Mg on Al's site next to interstitial H in alpha-Al2O3 (space group R-3c) (charge +2, spin 1, about C1 symmetry, nucleus: Al with 6 O at 1.83 to 2.00 Å, 3.26 Å from the atom with the most spin) was studied in HSE06 (remark: the isotropic part lacks core polarization), where its ²⁷Al principal hyperfine constant Aii (smallest in magnitude) equals -11.7 MHz, its aluminum-27 A-tensor principal value ranked second by magnitude equals -13.1 MHz and its principal ²⁷Al hyperfine coupling of largest magnitude equals -13.8 MHz.
The Al(i) defect in wurtzite AlN (space group P6_3mc) (charge +2, spin 1/2, about C3v symmetry, nucleus: Al with 3 N at 1.83 Å and 6 Al at 2.41 Å, part of the defect and with the most spin) was studied in HSE06 (remark: this charge is never the stable one; the isotropic part lacks core polarization), where its ²⁷Al principal hyperfine constant Aii (smallest in magnitude) equals 982 MHz, its aluminum-27 A-tensor principal value ranked second by magnitude equals 982 MHz and its principal ²⁷Al hyperfine coupling of largest magnitude equals 1127 MHz.